First-principles data

C₅H₁₂AlN in P2₁/c was studied in r2SCAN+rVV10, where its cell volume per atom equals 8.6 Å³ per atom.

MgPa₂S₅ in Pbam was studied in DFT-r2SCAN, where its net magnetic moment μ equals 0.00 Bohr magnetons per atom.

Rb2PtBr2Cl4 in I4/mmm was studied in r2SCAN+rVV10 shifted to the HSE06 gap, where its RI (long-wavelength limit) equals 1.98, its high-frequency dielectric constant ε_∞ equals 3.92, its real refractive index (589 nm) equals 2.08, its long-wavelength refractive-index anisotropy equals 0.126, its birefringence at 589 nm equals 0.180 and its optical absorption edge at 1 μm⁻¹ (direct transitions only) equals 3.25 eV.

Within r2SCAN+rVV10, palladium tetrafluoride (PdF₄) in P2/c is found to have a density-of-states mass of conduction electrons of 6.4 m_0, a N_c at room temperature of 4.1e+20 per cm³, an energy offset of the second conduction band from the first of 0.21 eV, a valence-band hole effective mass of 4.2 m_0, a valence-band density-of-states effective mass of 4.0 m_0 and a VB effective density of states at room temperature of 2e+20 per cm³.

chalcopyrite copper aluminum ditelluride was studied in r2SCAN+rVV10, where its effective mass of electrons in the (001) plane equals 0.45 m_0 and its m_e*[001] equals 0.36 m_0.

CrTeSe in P21/m was studied in r2SCAN+rVV10, where its net magnetic moment μ equals 0.84 Bohr magnetons per atom.

Within r2SCAN+U, CdNpO4 in Cmmm is found to have a max. atomic-sphere spin moment m_s of 0.96 Bohr magnetons.

Rb₃Ac₂USe₆ in C2/m was studied in r2SCAN+rVV10, where its average QTAIM charge of Rb equals 0.79 e, its average QTAIM charge of Ac equals 2.00 e, its average QTAIM charge of U equals 1.86 e and its average QTAIM charge of Se equals -1.37 e.